Computed values

Within DFT-PBEsol, ordered Hf₀.₅Ti₀.₅O₂ (P2₁2₁2, orthorhombic) (+1.5% shear deformation between [100] and [010]) is found to have a lowest zone-centre optic mode frequency (negative when imaginary) of 109.2 1/cm, a mean clamped-ion dielectric constant of 6.101 and a polarization-averaged long-wavelength refractive index of 2.470. As measured, Hf0.5Ti0.5O2 (orthorhombic, Pbcn) has a refractive index of 2.08 (film, at 550 nm, as deposited, XPS Hf:Ti 0.48:0.52).
Ge₄SSe₂Te (Pm, monoclinic) (uniaxially strained by -0.75% along [100]) was studied in DFT (LDA), where its mean atomic volume equals 22.4 Å^3/atom.
Within DFT-PBE, PtNi₃Ge₄ (Pm, monoclinic) is found to have a bulk modulus K of 135 GPa.
Within DFT-PBE, Ca₃Pb (Pm-3m, cubic) (uniaxially strained by -1.6% along [001]) is found to have a mean atomic volume of 32.5 Å^3/atom.
Within rev-vdW-DF2, Zn₃H₄O₅ (P-3m1, trigonal) is found to have a mean atomic volume of 8.6 Å^3/atom.
GeS (F-43m, cubic) was studied in PET-OMat-S (machine-learned potential) (remark: doubtful: it includes the strain energy of another functional's geometry), where its formation energy per atom equals 0.01 eV per atom. In experiments on GeS (orthorhombic, Pnma), the formation enthalpy is -69 kJ/mol.
Hf₄ZrCN₄ (Imm2, orthorhombic) ((001) biaxial strain, ε = -1.6%) was studied in DFT-PBEsol, where its mean atomic volume equals 11.4 Å^3/atom.
WGe₂ (I4/mmm, tetragonal) was studied in DFT-PBE, where its lowest zone-centre optic mode frequency (negative when imaginary) equals 159.4 1/cm.
Within hybrid DFT (HSE06), InAlGa₂As₂P₂ (Pm, monoclinic) is found to have a calculated minimum direct energy gap of 1.755 eV.
Within rev-vdW-DF2, CrCo3Tl2Se4 (P-4m2) (remark: doubtful) is found to have a mean atomic volume of 20.2 Å^3/atom.
A sheet of FeCl₃ was studied in hybrid DFT (HSE06) (remark: not the ground state), where its calculated energy gap equals 2.86 eV.
Within DFT-PBE, wurtzite InAs (P63mc) (on the lattice of InP) is found to have a G_Hill of 22.87 GPa, a VRH-averaged elastic modulus E of 62.63 GPa, an elastic stiffness c11 of 113.1 GPa, an elastic stiffness c12 of 70.35 GPa, an elastic stiffness c13 of 54.70 GPa and an elastic stiffness c33 of 132.8 GPa. In experiments on unstrained InAs (F-43m), the shear modulus is 28 GPa and the Young's modulus is 74 GPa.
Within PBE+D3, Mg₂Cd₂O₃S (P4/mmm, tetragonal) (remark: doubtful: the gap is so narrow that the bands may be inverted) is found to have a harmonic average of the effective mass of holes over crystal directions of 0.561 m0.
AgHF₂ (R-3m, rhombohedral) was studied in PET-MAD-S 1.6+D3(BJ) (machine-learned potential), where its elastic stiffness c11 equals 42.42 GPa, its elastic stiffness c12 equals 42.72 GPa, its elastic stiffness c13 equals 57.92 GPa, its elastic stiffness c33 equals 94.46 GPa and its elastic stiffness c44 equals -0.53 GPa.
Within DFT-PBEsol, Hf₂N₂O (C2/c, monoclinic) ((001) biaxial strain, ε = -1%) is found to have a mean atomic volume of 12.1 Å^3/atom.
Within DFT-PBE, a sheet of CrAsS₄ (+1.5% equibiaxial in-plane strain) (remark: not the ground state) is found to have a maximum spin magnetic moment on a single atom of 3.158 μB.